First-principles data

At the PBE level, RuCoNiAl6 [No. 156] (with the lattice vectors of RuCoNiSi6) shows a mean NN distance of 2.351 Å and a mean first-shell distance ⟨R⟩ for the Al site of 2.565 Å.
According to PBE+D3(BJ), Ti3V2S2Se8 [No. 156] (with the lattice vectors of Zr3V2S2Se8) has a mean NN distance of 2.524 Å and a ⟨d⟩ from the Ti site to its 6 NNs of 2.550 Å.
According to PBEsol, Fe2CoPd [No. 123] (shear strain of +4.5% between the [100] and [001] directions) has a mean NN distance of 2.504 Å, a shortest Pd–neighbor distance in the first coordination shell of 2.504 Å and a largest Pd–ligand distance in the first coordination shell of 2.619 Å.
According to LDA, GeSi2N4 [No. 6] (ε = +2% along [010], all other strain components zero) has a mean NN distance of 1.757 Å, a shortest Si–neighbor distance in the first coordination shell of 1.721 Å and a largest Si–ligand distance in the first coordination shell of 1.786 Å.
According to r2SCAN, cubic CsPbBr3 (ε = +3% along [110], all other strain components zero) has a mean NN distance of 3.230 Å, a shortest Br–neighbor distance in the first coordination shell of 2.967 Å and a largest Br–ligand distance in the first coordination shell of 3.011 Å.
According to PBE, MnAg2Sn [Fm-3m] (on the lattice of MnRh2Sn) has a mean NN distance of 2.724 Å and a ⟨d⟩ from the Ag site to its 8 NNs of 2.724 Å.
According to PBEsol, Hf3Ti2NbN6 [No. 38] (ε = +4.5% along [100], all other strain components zero) has a mean NN distance of 2.146 Å, a shortest Ti–neighbor distance in the first coordination shell of 2.137 Å and a largest Ti–ligand distance in the first coordination shell of 2.304 Å.
According to PBEsol, CuPt-ordered GaAlAs2 [R3m] (-4.5% uniaxial strain along [0001], other dimensions held) has a mean NN distance of 2.405 Å, a shortest Al–neighbor distance in the first coordination shell of 2.399 Å and a largest Al–ligand distance in the first coordination shell of 2.429 Å.
At the PBEsol level, SiSe2 [No. 152] (under biaxial strain of +1% in the (0001) plane, other dimensions fixed) shows a mean NN distance of 2.306 Å, a shortest Se–neighbor distance in the first coordination shell of 2.306 Å and a largest Se–ligand distance in the first coordination shell of 2.312 Å.
At the PBEsol level, a sheet of HgNiCl4 shows a mean NN distance of 2.420 Å, a vertical height h between the lowest and highest atoms of 2.802 Å, a lattice parameter along the a axis of 3.589 Å, a unit-cell parameter b of 6.519 Å and a ⟨d⟩ from the Hg site to its 6 NNs of 2.663 Å.
At the PBEsol level, SrCa2F6 [P-3m1] (-3.6% biaxial strain in the (0001) plane, other dimensions held) shows a mean NN distance of 2.314 Å, a shortest F–neighbor distance in the first coordination shell of 2.297 Å and a largest F–ligand distance in the first coordination shell of 2.679 Å.
According to PBE, K2Zn3P2Br2 [No. 46] (shear strain of +4.5% between the [001] and [100] directions) has a mean NN distance of 2.610 Å, a shortest K–neighbor distance in the first coordination shell of 3.391 Å and a largest K–ligand distance in the first coordination shell of 4.367 Å.
According to PBEsol, a 2D sheet of MoO3 (strained -1.5% along both in-plane axes) has a mean NN distance of 1.758 Å, a vertical height h between the lowest and highest atoms of 6.388 Å and a shortest Mo–neighbor distance in the first coordination shell of 1.672 Å.
At the r2SCAN level, NaHSeO4 [No. 14] (ε = +2.4% along [001], all other strain components zero) shows a mean NN distance of 1.559 Å, a shortest O–neighbor distance in the first coordination shell of 1.006 Å and a largest O–ligand distance in the first coordination shell of 1.658 Å.
At the PBEsol level, L11 CuPt [No. 166] (with the lattice vectors of NiPt) shows a mean NN distance of 2.603 Å and a ⟨d⟩ from the Cu site to its 12 NNs of 2.640 Å.
According to r2SCAN, SnTe [No. 225] (with the lattice vectors of GeTe) has a mean NN distance of 2.987 Å and a ⟨d⟩ from the Sn site to its 6 NNs of 2.987 Å.
At the PBE level, Ga2AlAsSb2 [No. 44] (shear strain of +3% between the [001] and [100] directions) shows a mean NN distance of 2.591 Å, a shortest As–neighbor distance in the first coordination shell of 2.521 Å and a largest As–ligand distance in the first coordination shell of 2.557 Å.
At the PBEsol level, SnSi2O6 [No. 5] (shear strain of +5.4% between the [001] and [010] directions) shows a mean NN distance of 1.662 Å, a shortest Si–neighbor distance in the first coordination shell of 1.622 Å and a largest Si–ligand distance in the first coordination shell of 1.642 Å.
According to PBE, LaAg2In [Fm-3m] (+2.25% biaxial strain in the (110) plane, other dimensions held) has a mean NN distance of 3.153 Å, a shortest La–neighbor distance in the first coordination shell of 3.184 Å and a largest La–ligand distance in the first coordination shell of 3.189 Å.
According to PBEsol, Nb3WO8 [P2/m] (-3% uniaxial strain along [010], other dimensions held) has a mean NN distance of 1.977 Å, a shortest O–neighbor distance in the first coordination shell of 1.946 Å and a largest O–ligand distance in the first coordination shell of 2.058 Å.
According to PBE, Mg4SeTe3 [No. 8] (under biaxial strain of +3% in the (001) plane, other dimensions fixed) has a mean NN distance of 2.760 Å, a shortest Se–neighbor distance in the first coordination shell of 2.680 Å and a largest Se–ligand distance in the first coordination shell of 2.732 Å.
At the PBEsol level, BaO2 [I41/amd] (remark: doubtful) shows a mean NN distance of 2.379 Å, a unit cell dimension c of 14.18 Å and a minimum Ba–neighbor distance d_min of 2.379 Å.
At the r2SCAN level, In4BP5 [Cm] (+2% biaxial strain in the (001) plane, other dimensions held) shows a mean NN distance of 2.356 Å, a shortest In–neighbor distance in the first coordination shell of 2.541 Å and a largest In–ligand distance in the first coordination shell of 2.634 Å.
According to PBEsol, Ga2AlAs3 [No. 44] has a mean NN distance of 2.452 Å, a lattice parameter along the a axis of 4.013 Å, a unit-cell parameter b of 12.03 Å, a unit cell dimension c of 5.661 Å and a ⟨d⟩ from the As site to its 4 NNs of 2.455 Å.
At the PBEsol level, MgZnSi2O6 [R3] (-3.6% uniaxial strain along [11-20], other dimensions held) shows a mean NN distance of 1.790 Å, a shortest Mg–neighbor distance in the first coordination shell of 1.960 Å and a largest Mg–ligand distance in the first coordination shell of 2.170 Å.
According to PBEsol, TiGa [No. 123] (with the lattice vectors of MnGa) has a mean NN distance of 2.602 Å and a ⟨d⟩ from the Ti site to its 12 NNs of 2.625 Å.
At the PBEsol level, LaLuO3 [No. 156] (under biaxial strain of +3% in the (0001) plane, other dimensions fixed) shows a mean NN distance of 2.332 Å, a shortest Lu–neighbor distance in the first coordination shell of 2.142 Å and a largest Lu–ligand distance in the first coordination shell of 2.291 Å.
According to PBEsol, In4GaSb5 [No. 44] (shear strain of +3.6% between the [010] and [100] directions) has a mean NN distance of 2.754 Å, a shortest Ga–neighbor distance in the first coordination shell of 2.656 Å and a largest Ga–ligand distance in the first coordination shell of 2.703 Å.
According to PBE, YAl2N3 [P-3m1] (on the lattice of YSc2N3) has a mean NN distance of 2.292 Å and a ⟨d⟩ from the Al site to its 6 NNs of 2.269 Å.
At the PBEsol level, LaIrGe3 [No. 107] (with the lattice vectors of LaFeGe3) shows a mean NN distance of 2.535 Å and a ⟨d⟩ from the Ir site to its 5 NNs of 2.396 Å.
At the PBE level, RbZn4As3 [No. 123] (under biaxial strain of +1.5% in the (001) plane, other dimensions fixed) shows a mean NN distance of 2.710 Å, a shortest Zn–neighbor distance in the first coordination shell of 2.537 Å and a largest Zn–ligand distance in the first coordination shell of 2.688 Å.
According to PBEsol, Ge2SnSiO8 [No. 1] (under biaxial strain of -2.25% in the (001) plane, other dimensions fixed) has a mean NN distance of 1.715 Å, a shortest Sn–neighbor distance in the first coordination shell of 1.933 Å and a largest Sn–ligand distance in the first coordination shell of 1.947 Å.